formula	case	method	remark	transition level above valence band (0/-1) [eV]
interstitial Fe in a-SiCN:H with 39 at.% H	cell average, taking the minimum-energy configuration from each cell	PBEsol on r2SCAN geometries	not checked against measurements; the glass is a bond-switching model; this method may prefer other sites	2.06